{"compound": "rhombohedral Pb5HgSSe5", "space_group": "R3", "method": "DFT (r2SCAN)", "atomic volume [Å³/atom]": 34.5}
{"compound": "tetragonal K2VI5Br", "space_group": "I4mm", "method": "DFT (PBEsol)", "atomic volume [Å³/atom]": 35.4}
{"compound": "hexagonal Y3Ni2MnAl3", "space_group": "P-62m", "system": "-2.25% (0001) biaxial strain", "method": "DFT (PBEsol)", "atomic volume [Å³/atom]": 17.8}
{"compound": "monoclinic ordered Sn0.2Ge0.8Te", "space_group": "Cm", "method": "DFT (PBEsol)", "atomic volume [Å³/atom]": 27.1}
{"compound": "monoclinic Be2Si2PAs3", "space_group": "C2", "method": "TPSS", "atomic volume [Å³/atom]": 18.6}
{"compound": "cubic SrMoS3", "space_group": "Pm-3m", "system": "external pressure of 3 GPa", "method": "MACE-MPA-0 (machine-learned potential)", "atomic volume [Å³/atom]": 21.1}
{"compound": "tetragonal Cs2CAs2", "space_group": "I4/mmm", "method": "DFT (r2SCAN)", "atomic volume [Å³/atom]": 52.1}
{"compound": "FeNiF6", "space_group": "R-3", "system": "at 4 GPa", "method": "SevenNet-0 (machine-learned potential)", "atomic volume [Å³/atom]": 11.4}
{"compound": "trigonal SrBi2S6", "space_group": "P-31m", "method": "DFT (r2SCAN)", "atomic volume [Å³/atom]": 28.2}
{"compound": "tetragonal Ta5Mn4Ir", "space_group": "P4/mmm", "system": "+1.2% strain applied along the [110] axis", "method": "DFT (PBEsol)", "atomic volume [Å³/atom]": 14.3}
{"compound": "GeCSi6", "space_group": "Cmm2", "method": "DFT (r2SCAN)", "atomic volume [Å³/atom]": 18.8}
{"compound": "tetragonal ScTiPd6", "space_group": "P4/mmm", "system": "-2% (001) biaxial strain", "method": "OFR2", "atomic volume [Å³/atom]": 14.7}
{"compound": "hexagonal InNi5", "space_group": "P-62m", "method": "SevenNet-0 (machine-learned potential)", "atomic volume [Å³/atom]": 12.2}
{"compound": "cubic Cs6TeSO8F2", "space_group": "F-43m", "system": "-3% (111) biaxial strain", "method": "PET-OMAD-S (machine-learned potential)", "atomic volume [Å³/atom]": 23.6}
{"compound": "rhombohedral YZr2Rh4Zn", "space_group": "R-3m", "method": "DFT (PBEsol)", "atomic volume [Å³/atom]": 16.7}
{"compound": "Ga5Al3PSb7", "space_group": "Pmm2", "method": "DFT (LDA)", "atomic volume [Å³/atom]": 27.2}
{"compound": "tetragonal In2AlSb3", "space_group": "I4/mmm", "method": "MACE-MPA-0 (machine-learned potential)", "atomic volume [Å³/atom]": 27.1}
{"compound": "orthorhombic Ga3B5N6As2", "space_group": "Pmm2", "method": "r2SCAN+D3(BJ)", "atomic volume [Å³/atom]": 13.6}
{"compound": "triclinic Y2CBrCl", "space_group": "P1", "method": "r2SCAN+D3(BJ)", "atomic volume [Å³/atom]": 22.8}
{"compound": "tetragonal MnNi5Cu2", "space_group": "I4/mmm", "method": "DFT (PBEsol)", "atomic volume [Å³/atom]": 10.8}
{"compound": "trigonal Mg5ZnSe3Te3", "space_group": "P3m1", "method": "DFT (r2SCAN)", "atomic volume [Å³/atom]": 29.0}
{"compound": "cubic MgNi2Ga", "space_group": "Fm-3m", "method": "PET-OMat-S (machine-learned potential)", "atomic volume [Å³/atom]": 12.9}
{"compound": "Lu3RhO", "space_group": "R-3c", "method": "DFT (r2SCAN)", "atomic volume [Å³/atom]": 18.8}
{"compound": "trigonal ordered RhAl0.5In0.5", "space_group": "P-3m1", "method": "DFT (PBEsol)", "atomic volume [Å³/atom]": 14.8}
{"compound": "trigonal ZnSnCl6", "space_group": "P-3", "method": "hybrid DFT (HSE06)", "atomic volume [Å³/atom]": 26.4}
{"compound": "trigonal Al2B2P3N", "space_group": "P3m1", "method": "r2SCAN+SOC", "atomic volume [Å³/atom]": 13.3}
{"compound": "tetragonal NaHSe", "space_group": "P4/nmm", "method": "SevenNet-l3i5+D3(BJ) (machine-learned potential)", "atomic volume [Å³/atom]": 21.1}
{"compound": "La2NBi", "space_group": "P4/nmm", "method": "DFT (PBEsol)", "atomic volume [Å³/atom]": 26.8}
{"compound": "Sr4SbNBr2", "space_group": "P21/m", "method": "hybrid DFT (HSE06)", "atomic volume [Å³/atom]": 31.8}
{"compound": "orthorhombic Pt3Ag7", "space_group": "Amm2", "method": "EAM (force field)", "atomic volume [Å³/atom]": 15.9}
{"compound": "rhombohedral Si3Nb2C2N3", "space_group": "R3m", "system": "external pressure of 16 GPa", "method": "PET-OMat-S (machine-learned potential)", "atomic volume [Å³/atom]": 8.8}
{"compound": "tetragonal Y2OsPt3Si4", "space_group": "P-4m2", "method": "hybrid DFT (HSE06)", "atomic volume [Å³/atom]": 16.8}